DFT results

Calculations on the decomposition of surface-bound MoOCl4 to surface-bound MoCl4 and O on Mo(321) with 7.2 coadsorbed CO per nm² (1.11 nm² surface supercell) with optB88-vdW//rev-vdW-DF2 (remark: the same calculation in rev-vdW-DF2 missed its lab check on clean surfaces' barriers; the saddle has no imaginary mode on a rigid slab; the layer rearranges into a higher form than its reference, and a lower one may exist; the clean surface's value is doubtful; further bonds break past the saddle) yield a ΔETS relative to the clean surface (gas-phase reference for both) of 2.07 eV.
With rev-vdW-DF2, we obtain for the reaction Al(CH3)2Cl* → Al(CH3)Cl* + CH3* on Al-terminated RuAl(100) precovered with 3.1 (Cp) per nm² (1.61 nm² surface supercell) (remark: this method missed its lab check on clean surfaces' barriers; the saddle has no imaginary mode on a rigid slab; it binds differently on the clean surface; the clean surface's cell may differ in width) a ΔETS relative to the clean surface (gas-phase reference for both) of 1.27 eV.
Calculations on the reaction HCOOH* → HCO* + OH* on Ru(10-15) precovered with 2.2 tmm per nm² (1.35 nm² cell, tmm: trimethylenemethane) with RPBE//rev-vdW-DF2 (remark: the layer has a lower arrangement that the search missed; counts from the reactant's rearranged layer; the search may have missed a lower arrangement of the layer) yield a ΔETS relative to the clean surface (gas-phase reference for both) of 0.09 eV.
Calculations on AlH(CH3)2* → Al(CH3)2* + H* on Rh-precovered Al/Rh-terminated RhAl(110) (15.8 Rh/nm²) (1.01 nm² surface supercell) with r2SCAN+rVV10//rev-vdW-DF2 (remark: the same calculation in rev-vdW-DF2 missed its lab check on clean surfaces' barriers; the clean surface was searched harder than the layer; the clean surface's value is doubtful; the top lies below the separated reactants or products) yield a ΔETS relative to the clean surface (gas-phase reference for both) of -0.87 eV.
With rev-vdW-DF2, we obtain for the reaction Ti(N(CH3)2)2Cl2* → Ti(N(CH3)2)2Cl* + Cl* on Al-terminated Al3Ti(110) precovered with 17.1 H per nm² (1.4 nm² surface supercell) (remark: this method missed its lab check on clean surfaces' barriers; the barrier may be far too high, as the path may not begin at the reactant's lowest pose; the layer rearranges into a higher form than its reference, and a lower one may exist; the search may have missed a lower arrangement of the layer; it binds differently on the clean surface) a ΔETS relative to the clean surface (gas-phase reference for both) of 0.88 eV.
Calculations on the reaction Si2H6* → 2 SiH3* on Si-terminated CoSi2(111) precovered with 1.3 iPr-amd per nm² (1.49 nm² cell, iPr-amd: N,N'-diisopropylacetamidinate) with r2SCAN+rVV10//rev-vdW-DF2 (remark: the same calculation in rev-vdW-DF2 missed its lab check on clean surfaces' barriers; the clean surface's cell may differ in width) yield a ΔETS relative to the clean surface (gas-phase reference for both) of 0.23 eV.
With rev-vdW-DF2, we obtain for the reaction Rh(acac)(cod)* + O* → Rh(CH3C(O)CHC(CH2)O)(cod)* + OH* on Rh(111) precovered with 5.1 O per nm² (1.57 nm² cell, acac: acetylacetonate, cod: 1,5-cyclooctadiene) (remark: this method missed its lab check on clean surfaces' barriers; the clean surface's cell may differ in width) a ΔETS relative to the clean surface (gas-phase reference for both) of 1.05 eV.
With optB88-vdW//rev-vdW-DF2, we obtain for the reaction Al(C2H5)3* → Al(C2H5)2* + C2H5* on Al-terminated γ-TiAl(110) precovered with 17.5 F per nm² (1.37 nm² surface supercell) (remark: the same calculation in rev-vdW-DF2 missed its lab check on clean surfaces' barriers; the layer has a lower arrangement that the search missed; the barrier may be too high, as the path starts above the reactants' lowest state; the surface itself rearranges; the search may have missed a lower arrangement of the layer; may include a further rebuilding of the surface; it binds differently on the clean surface) a ΔETS relative to the clean surface (gas-phase reference for both) of 0.53 eV.
With optB88-vdW//rev-vdW-DF2, we obtain for the reaction Ir(MeCp)(chd)* → Ir(cyclo[CH2CHCHCHCHCH])(MeCp)* + H* on Ir(111) precovered with 5.6 CO per nm² (1.61 nm² cell, chd: 1,3-cyclohexadiene) (remark: the same calculation in rev-vdW-DF2 missed its lab check on clean surfaces' barriers; it binds differently on the clean surface) a ΔETS relative to the clean surface (gas-phase reference for both) of -0.30 eV.
With rev-vdW-DF2, we obtain for the reaction MoF5* → MoF4* + F* on Si-terminated Mo3Si(110) precovered with 7.4 Cl per nm² (1.35 nm² cell) (remark: this method missed its lab check on clean surfaces' barriers; the saddle has no imaginary mode on a rigid slab; the layer rearranges into a higher form than its reference, and a lower one may exist) a ΔETS relative to the clean surface (gas-phase reference for both) of 2.06 eV.
Calculations on the reaction SiHCl3* → SiHCl2* + Cl* on Si-terminated MnP-type RhSi(011) (axes b < a < c) precovered with 7.6 Cl per nm² (1.58 nm² surface supercell) with RPBE//rev-vdW-DF2 (remark: the layer rearranges into a higher form than its reference, and a lower one may exist; the clean surface's value is doubtful; it binds differently on the clean surface) yield a ΔETS relative to the clean surface (gas-phase reference for both) of 3.08 eV.
With RPBE//rev-vdW-DF2, we obtain for the reaction TiCpCl3* + Si* → TiCpCl2* + SiCl* on Si-terminated C54-TiSi2(111) precovered with 8.8 Si per nm² (1.82 nm² surface supercell) (remark: the saddle has no imaginary mode on a rigid slab; the surface itself rearranges; the search may have missed a lower arrangement of the layer; the clean surface's cell may differ in width; the clean surface's value is doubtful) a ΔETS relative to the clean surface (gas-phase reference for both) of 0.46 eV.
With rev-vdW-DF2, we obtain for the reaction WOF4* + Si* → WOF3* + SiF* on Si-terminated tetragonal WSi2(112) precovered with 12.9 O per nm² (1.24 nm² cell) (remark: this method missed its lab check on clean surfaces' barriers; the barrier may be too high, as the path starts above the reactants' lowest state; the surface itself rearranges; the layer rearranges into a higher form than its reference, and a lower one may exist; may include a further rebuilding of the surface; the clean surface was searched harder than the layer; it binds differently on the clean surface) a ΔETS relative to the clean surface (gas-phase reference for both) of 3.23 eV.
Calculations on the reaction Ni(CH2CHCH2)2* → Ni(CH2CHCH2)* + CH2CHCH2* on Ni-terminated δ-Ni2Si(100) (axes b < a < c) precovered with 7.6 H per nm² (1.05 nm² surface supercell) with RPBE//rev-vdW-DF2 (remark: it binds differently on the clean surface) yield a ΔETS relative to the clean surface (gas-phase reference for both) of 0.38 eV.
With r2SCAN+rVV10//rev-vdW-DF2, we obtain for the decomposition of surface-bound Si2Cl6 to surface-bound SiCl2SiCl3 and Cl on Si-terminated PtSi(011) (b < a < c) bearing an Pt precoverage of 17.7 per nm² (1.58 nm² surface supercell) (remark: the same calculation in rev-vdW-DF2 missed its lab check on clean surfaces' barriers; it binds differently on the clean surface) a ΔETS relative to the clean surface (gas-phase reference for both) of -0.64 eV.
With r2SCAN+rVV10//rev-vdW-DF2, we obtain for SiH3Cl* dissociation into SiH2Cl* and H* on Si-terminated NbSi2(10-12) with 5.2 preadsorbed I atoms per nm² (1.53 nm² surface supercell) (remark: the same calculation in rev-vdW-DF2 missed its lab check on clean surfaces' barriers; the saddle has no imaginary mode on a rigid slab; the layer rearranges into a higher form than its reference, and a lower one may exist; getting through the layer probably has a higher barrier; it binds differently on the clean surface) a ΔETS relative to the clean surface (gas-phase reference for both) of 0.70 eV.
Calculations on the dissociation of adsorbed Al(C2H5)3 into adsorbed Al(C2H5)2 and C2H5 on I-precovered, Al-terminated θ-CuAl2(001) (6.2 I/nm²) (1.46 nm² surface supercell) with rev-vdW-DF2 (remark: this method missed its lab check on clean surfaces' barriers; it binds differently on the clean surface) yield a ΔETS relative to the clean surface (gas-phase reference for both) of 1.62 eV.
With rev-vdW-DF2, we obtain for the reaction Co(CO)3(NO)* → Co(CO)2(NO)* + CO* on Al/Co-terminated CoAl(110) precovered with 3.3 C2H5 per nm² (0.91 nm² surface supercell) (remark: this method missed its lab check on clean surfaces' barriers; the saddle has no imaginary mode on a rigid slab; the clean surface's value is doubtful; further bonds break past the saddle) a ΔETS relative to the clean surface (gas-phase reference for both) of -0.22 eV.
Calculations on the reaction NiCl2* → NiCl* + Cl* on Si-terminated NiSi2(111) precovered with 6.1 I per nm² (1.15 nm² cell) with RPBE//rev-vdW-DF2 (remark: further bonds break past the saddle) yield a ΔETS relative to the clean surface (gas-phase reference for both) of 0.86 eV.